DFT results

crystal; symmetry; case; measured; theory; remark; result
NbN (niobium nitride); I41md, #109; (100) plane strained biaxially by -2%; -; DFT-PBEsol; doubtful: the gap is so narrow that the bands may be crossed or inverted; calculated E_g^dir 0.379 eV
FeCo; Cmmm, #65; +4.5% uniaxial deformation along [100], cell otherwise fixed; unstrained FeCo (ordered CsCl type, Pm-3m): saturation moment per atom 2.5 μB (298 K, atomically ordered, approximate value); DFT-PBE; -; magnetic moment per atom 2.2 Bohr magnetons per atom
Mn2TeSe; P3m1, #156; -; -; MACE-MPA-0 (machine-learned potential); -; minimum optical phonon frequency ω_min at the Γ point (imaginary modes negative) 29.22 cm⁻¹
Sn6Re6Lu; P6/mmm, #191; (0001) plane strained biaxially by +2.4%; -; DFT-PBEsol; -; mean atomic volume 19 A^3/atom
anatase titanium dioxide; -; -; formation enthalpy -941.4 kJ/mol (anatase, 298 K); DFT-PBEsol; -; formation energy per atom -3.1 eV per atom
Zr2SeTe3; P-6m2, #187; ordered, space group P3m1, 15% unlike pairs; -; PET-OMat-S (machine-learned potential); doubtful: it includes the strain energy of another functional's geometry; total energy with respect to the P3m1 configuration with 20% unlike-atom pairs 8.155 meV/atom
3R-copper aluminum oxide; -; -; -; PBE+D3; -; calculated E_g^dir 2.636 eV
Al4TeSeS2; P3m1, #156; ε_[1-100] = +1.5%, uniaxial; -; GW (G0W0 from PBEsol); -; calculated VBM–CBM gap 1.1 eV
InK3F6; Fm-3m, #225; -; -; DFT-PBEsol; -; calculated VBM–CBM gap 5.2 eV
ZnMgO2; R-3m, #166; biaxially strained by -4.5% in the (0001) plane, cell otherwise fixed; -; MACE-MPA-0 (machine-learned potential); -; "ΔE vs. the undeformed cell 53.13 meV/atom; avg. in-plane stress (+ = tension) -20.80 GPa"
NbWO4; P-6m2; +1% biaxial strain in the (0001) plane; -; r²SCAN+D3(BJ); -; density of states within about 0.2 eV of the Fermi energy 0.416 states/eV per atom
FePO4 (iron phosphate); Cmcm, #63; non-spin-polarized; -; DFT-PBEsol; -; calculated VBM–CBM gap 0.0 eV
Al3InO6; R3, #146; -; -; DFT (r2SCAN); doubtful: it includes the strain energy of another functional's geometry; formation energy per atom -2.9 eV per atom
HfWN2; P-6m2; -2.4% uniaxial strain along [0001], other dimensions held; -; DFT-PBE; -; "mean nearest-neighbour (NN) spacing 2.180 Å; shortest N–X distance (X in the first shell) 2.145 Å; maximum first-shell N–neighbour separation r_max 2.584 Å"
Hg4Cd4Te7Se; P3m1, #156; -; -; PET-OMat-S (machine-learned potential); -; mean atomic volume 36 A^3/atom
Hg2SSe; P3m1; -; -; PET-OMAD-S (machine-learned potential); without LO-TO splitting; ω_max(Γ) 242 cm⁻¹
Fe2OF3; Pmn21, #31; -; -; DFT (r2SCAN); not the ground state; calculated VBM–CBM gap 0.0 eV
CdBr2 (cadmium bromide); -; 2D sheet, under an in-plane biaxial strain of +0.75%; -; hybrid DFT (HSE06); -; calculated VBM–CBM gap 4.2 eV
CsYCdN2; P-4m2; -; -; PET-MAD-S 1.6 (machine-learned potential); -; minimum optical phonon frequency ω_min at the Γ point (imaginary modes negative) 41.02 cm⁻¹
GeSe; -; sheet, +2.25% uniaxial strain along a shortest lattice vector; -; DFT-PBEsol; -; minimum optical phonon frequency ω_min at the Γ point (imaginary modes negative) 22.25 cm⁻¹
ZrHf2SiO8; P-4m2, #115; constrained to the Hf2ZrTiO8 lattice; -; DFT-PBEsol; -; calculated E_g^dir 1.479 eV
NbTa2K3O9; P-3m1, #164; -; -; DFT (LDA); doubtful: it includes the strain energy of another functional's geometry; formation energy per atom -3.0 eV per atom
Sn4GeSi3; Pmm2, #25; (010) plane strained biaxially by -1.2%; -; GFN1-xTB (tight binding); -; mean atomic volume 27 A^3/atom
CO2 (carbon dioxide); R32, #155; -; -; DFT-PBE; -; minimum optical phonon frequency ω_min at the Γ point (imaginary modes negative) -229.2 cm⁻¹
w-BN; P63mc; -; BN (h-BN, P63/mmc): band gap 6.1 eV; AM05; -; calculated VBM–CBM gap 4.9 eV
V2NiRbO7; P2/c, #13; -; -; DFT (r2SCAN); -; maximum spin magnetic moment on a single atom 0.940 μ_B
Tm2CrC2; Pnma; -; -; DFT-PBE; -; "cell length a 6.381 Å; b-axis lattice constant 4.970 Å; c 9.636 Å"
ZnCdF4; Cmmm, #65; -; -; PET-MAD-S 1.6 (machine-learned potential); -; mean atomic volume 13 A^3/atom
Pb3GeSn2; Imm2, #44; -; -; PBE+D3(BJ); -; mean atomic volume 37 A^3/atom
Mg2AsCl; P3m1, #156; (0001) plane strained biaxially by -2.4%; -; PBE+D3(BJ); without LO-TO splitting; ω_max(Γ) 352 cm⁻¹
Ti2LaNaSe6; P4/mmm, #123; -; -; DFT-PBEsol; -; density of states within about 0.2 eV of the Fermi energy 0.354 states/eV per atom
Mn5S4Se; R3m; on the lattice of Cd5S4Se; -; DFT-PBE; -; "directionally averaged hole effective mass (harmonic mean) 0.441 m_e; maximum spin magnetic moment on a single atom 4.793 μ_B"